β-silicon nitride (P63/m, No. 176), C substitutional on N complexed with a B substitutional on Si (CN–BSi), charge 0, on the N site with 3 Si at 1.73 Å, atom: B with 3 N at 1.58 to 1.63 Å and 1 C at 1.75 Å, part of the defect
functional: r2SCAN
QTAIM atomic charge of B in the ground state: 2.14 e

a-InGaZnO4 (cooling rate 3 K/ps), O atom (bonded to 1 Ga and 3 Zn; to 2 Ga and 2 Zn without the defect; 2.49 Å from the defect) at an O vacancy holding one H (charge -1; as H on metal; the missing O was bonded to 2 Ga and 2 Zn; nearest metals Zn at 1.3 Å, Zn at 1.6 Å, Ga at 2.3 Å, In at 2.8 Å and Ga at 3.2 Å)
functional: HSE06 on r2SCAN geometries
remark: such values missed their lab check; a learned potential made the glass; it may ionize in a larger cell; metals trap two of the electrons, and in HSE06 such forms are almost never as stable as charge +1
C_Q(¹⁷O): 3.51 MHz

otherwise H-passivated Si(001)-(2×1) surface, band of the symmetric Si-H stretch of SiH3 bonded to Si (one mode per cell) at the reacting site after the step Si2H6(g) → SiH3* + SiH3* (at the two atoms of one dimer (bare Si and bare Ge)), 2.4 nm² surface cell
functional: PBEsol
remark: not checked against measurements; the product may have lower forms; rough, from few k-points
per-cell infrared absorption intensity summed over x and y in the surface plane: 28 km/mol

gas-phase dissociative ionization e⁻ + InMe2(CF3) → InMe2 + CF3⁺ + 2 e⁻
functional: B2GP-PLYP-D3(BJ)//ωB97X-D3(BJ)
remark: not checked against measurements
thermodynamic threshold energy at 0 K: 11.81 eV

monoclinic P21/c ZrO2 co-doped with Ga (3.12%) and Nb (3.12%) on the cation sublattice, fully relaxed, single Zr30GaNbO64 SQS
functional: r2SCAN+rVV10
remark: not checked against measurements
VRH bulk modulus: 169 GPa
modulus of rigidity (Hill average): 89 GPa

carbon (Fd-3m, No. 227), F interstitial (F_i), μ_i = μ_i(pure element) for every species
functional: rev-vdW-DF2 with HSE06 band edges
remark: a lower state may be missing; not checked against measurements
E_form (E_F at midgap): 10.65 eV
most stable charge state with the Fermi level at midgap: 1 e

gaseous AlMeCl, name: chloro(methyl)aluminium
functional: ωB97M-V//ωB97X-D3(BJ)
change in cation energy upon geometry optimization from the neutral structure: -0.92 eV
change in anion energy upon geometry optimization from the neutral structure: -0.37 eV

As dangling bond (backed by one Al, one Ga and one In) with O in place of the As near the interface of Al2O3 on As-terminated In0.5Ga0.5As(001), bottom As-terminated (001) In0.5Ga0.5As/Al2O3 interface #2, site 0.8 Å into In0.5Ga0.5As
functional: HSE06
remark: one site in one model
net spin moment of the cell at charge -2: 0.00 μ_B
distance from the O atom to its nearest bonded neighbor, Al, in the -2 charge state: 1.718 angstrom
net atomic charge on the O atom from IAO population analysis, charge state -2: -0.87 e

the reaction SiHCH2CHCH2* → CH2CHCH2* + SiH* on Ni/Si-terminated NiSi(111)
functional: rev-vdW-DF2
C-Si separation at the saddle point for the dissociating bond: 2.32 angstrom
rigid-slab imaginary frequency at the first-order saddle point, given as a positive number: 234 cm⁻¹
q_ads(TS), net Bader charge: -0.35 e
zero-point energy correction to the forward activation energy: -0.05 eV

wurtzite ZnO (P63mc), vacancy of Zn next to interstitial H, charge -1, Cs symmetry, atom: the defect's H, with 1 O as neighbours
functional: r2SCAN
remark: further local modes may be missing
largest eigenvalue of the on-site force-constant matrix (all other atoms held fixed): 42.3 eV/Å²
on-site IFC (intermediate axis, other atoms fixed): 2.66 eV/Å²
on-site force constant along the softest direction (all other atoms fixed): 2.63 eV/Å²
ΔZPE (H − D, harmonic approximation): 89 meV

(100) surface of Si0.5Ge0.5 with each dimer capped by OH at silicon and H at germanium, the groups alternating sides along the row, Hf atom (in Cl3Hf; bonded to 3 Cl, and to O of the surface) of the adsorbed product of the step O-H* + HfCl4 → O-HfCl3* + HCl, coverage = 0.82/nm2
functional: HSE06 ΔSCF on r2SCAN+rVV10 geometries
remark: not checked against measurements; one random arrangement of the alloy; the product may have lower forms; less sure, as electrons probably drifted into a level that the hole pulls down; less sure for a transition metal in a compound
ΔE_B(Hf 4f7/2) relative to Hf bound to 4 Cl in HfCl4(g): -2.28 eV

the sublimation Al2(OSiMe3)2Cl4(s) → Al2(OSiMe3)2Cl4(g), molecular crystal, space group P21/c, 2 formula units per primitive cell
functional: r2SCAN+rVV10//rev-vdW-DF2
remark: the same calculation in rev-vdW-DF2 missed its lab check on differences between like compounds
energy of sublimation in the static-lattice approximation: 108.6 kJ/mol
molar sublimation enthalpy Δ_subH_m(298 K): 103.9 kJ/mol

clean TiN(100) surface, reaction CHO2* → CHO* + O* at a full inhibitor layer of HCOOH (bound by HCOOH → CHO2* + ½ H2; 5.6 per nm²), surface cell area 1.78 nm²
functional: optB88-vdW//r2SCAN+rVV10
remark: r2SCAN+rVV10 missed its lab check on layers' densities and losses
barrier height: 2.33 eV

Al-substituted polar orthorhombic Hf0.5Zr0.5O2 with Al on 6.25% of cation sites and 1.56% of the O sites vacant to compensate it, uniform switching through the tetragonal structure, (111) film, ε_biax = -1%, one quasirandom Hf15Zr15Al2O63 cell
functional: PBEsol
remark: not checked against measurements; the tetragonal structure is distorted
polarization reversal barrier: 38.0 meV per formula unit
energy difference between the reversed and initial states at fixed dopant positions: 31.8 meV per formula unit
ferroelectric polarization P_s along c, half of the total reversal 2P_s: 44.5 μC cm⁻²

polar orthorhombic Hf0.5Zr0.5O2 with Ti substituting for 3.12% of the cations, zero stress, single Zr16Hf15TiO64 SQS, homogeneous polarization switching via the tetragonal phase
functional: PBEsol
remark: not checked against measurements
polarization reversal barrier: 54.1 meV per formula unit
energy difference between the reversed and initial states at fixed dopant positions: -0.2 meV per formula unit
ferroelectric polarization P_s along c, half of the total reversal 2P_s: 54.4 μC cm⁻²

Al(CH3)Cl2 on Al/Ni-terminated NiAl(110)
functional: r2SCAN+rVV10//rev-vdW-DF2
remark: the same calculation in rev-vdW-DF2 missed its lab check
E_ads (negative if bound): -1.68 eV
reaction energy to form it from solid aluminum and gaseous CH4, HCl and H2: -3.23 eV

tetragonal zirconium oxide, B substitutional on O (BO)
functional: r2SCAN with HSE06 band edges
remark: an unsure finite-size correction; such peaks were too low in GaN
luminescence band maximum for radiative capture of a hole by the defect with charge +4: 3.67 eV

α-cristobalite SiO2(101) with 4.9 single silanols per nm², reaction O-H* + B(OEt)3 → O-B(OEt)2* + EtOH (first ligand exchange), 1.63 nm² cell
functional: HSE06-D3(BJ)//r2SCAN+rVV10
remark: r2SCAN+rVV10 missed its lab check on barriers; a higher saddle may lie on the way
forward reaction barrier from the adsorbed state: 1.10 eV
transition-state energy relative to the separated reactants: 0.00 eV
reverse activation energy from the adsorbed products: 0.96 eV
max(E_j − E_i) over all states i and later states j of the reaction path, including the desorbed state: 1.10 eV

stack of orthorhombic Hf0.5Zr0.5O2 between W(001) electrodes, at interface 1
functional: LAK
remark: one small model of the interface; the same calculation in HSE06 failed its lab check
metal–dielectric conduction band offset (CBO) relative to E_F: 0.78 eV

amorphous HfO2 surface with an OH density of 6.7 nm⁻², reaction O-H* + HfCp(NMe2)3 → O-Hf(C5H5)(NMe2)2* + HNMe2 (HfCp(NMe2)3 = (cyclopentadienyl)tris(dimethylamido)hafnium) at a full inhibitor layer of butylphosphonic acid (bound by BuPO3H2 + OH* → PC4H10O3* + H2O; 3.3 per nm²), at a gas pressure of 10 Pa, in a 1.19 nm² simulation cell
functional: transition-state theory on HSE06-D3(BJ)//r2SCAN+rVV10
remark: not checked against measurements; from a constrained structure, not a true saddle; one patch of a glass that a learned potential made; with estimated vibrations
log10 of the forward rate constant from the adsorbed state (s⁻¹) at 250 °C: -38.9

3C-SiC (F-43m), P on C's site, in the growth that favours it most, with chemical potentials relative to the elements of -0.11 eV for P and -0.34 eV for C
functional: r2SCAN with HSE06 band edges + a hydrogenic model with r2SCAN's band mass
remark: not converged with the cell's size; not checked against measurements
formation energy E_f of the defect with charge 0 for a Fermi level at the top of the valence band: 2.09 eV

amorphous In-Ga oxide (In:Ga = 1:2), O atom (bonded to 1 In and 2 Ga at 1.81 to 2.18 Å), defect-free, quenched sample 2
functional: r2SCAN with semicore states
remark: such values missed their lab check; a learned potential made the glass
C_Q(¹⁷O): 5.87 MHz

amorphous oxide with a metal composition of In:Ga:Zn = 1:1:4, Zn atom (bonded to 4 O; 3.43 Å from the defect) at an O vacancy holding one H (charge +1; as H on metal; the missing O was bonded to 4 Zn; nearest metals Zn at 2.1 Å, Zn at 2.3 Å, Zn at 2.4 Å, Zn at 2.6 Å and Zn at 3.3 Å)
functional: HSE06 on r2SCAN geometries
remark: such values missed their lab check; a learned potential made the glass; includes a lasting rearrangement of the glass; the sign means little, as η is near 1
⁶⁷Zn quadrupole coupling constant (C_Q): 14.9 MHz

the gas-phase dissociation IrH(CO) → IrH + CO
functional: ωB97M-V//ωB97X-D3(BJ)
remark: not checked against measurements; unsure, as CCSD(T) disagrees; includes a large, rough spin-orbit shift
ΔE_diss(0 K): 2.09 eV